First-principles data

GaMe3 adsorbed on Pt(111), with a quarter layer of O in fcc hollows (2×2), undissociated, 0.94 molecules/nm² by rev-vdW-DF2 (remark: not checked against measurements; at best metastable, as a reacted form is lower in r2SCAN+rVV10) → adsorption energy (negative if bound) -0.81 eV